Simulation summary

According to HSE06 hybrid DFT, Cs2Au2SnS4 (Fddd, #70) has a calculated Eg (direct) of 3.10 eV, a calculated band gap including spin-orbit coupling of 2.86 eV and a calculated lowest direct bandgap including spin-orbit interaction of 2.93 eV.

According to r2SCAN meta-GGA, Sc4BiPTe2 (P2/m, #10) has a color coordinate L* of 65, a colour parameter a* of 2, a CIELAB b* (+ yellow, − blue) of -2 and a CIELAB chroma C* of 3.

At the r2SCAN meta-GGA level, NaZnAsO4 (P63) shows a V/N of 13.6 Å³ per atom.

According to r²SCAN+U, BaFe2(P2O7)2 (P-1) has a hole band mass in a direction inclined at 35° to [100] of 8.6 mₑ, an effective hole mass at 21 degrees from the direction perpendicular to the a–c plane of 12 mₑ and a hole eff. mass (22° from c) of 15 mₑ.

At the r²SCAN+rVV10 level, C16H14N4 (P-1, #2) shows a CBM effective mass of 7.90 mₑ.

According to r2SCAN meta-GGA, UAu2Al2 (P4/nmm) has a U-site μ_spin magnitude (incl. SOC) of 2.48 Bohr magnetons.

According to r2SCAN meta-GGA, Ba5Ca (C2/m, #12) has a magnetisation μ0M of 0.003 T and a spin polarisation at the Fermi level of 26 %.

According to HSE06 hybrid DFT, ordered K2.5Na0.5P (P63/mmc, #194) has a calculated Eg (direct) of 0.80 eV and a calculated band gap including spin-orbit coupling of 0.72 eV.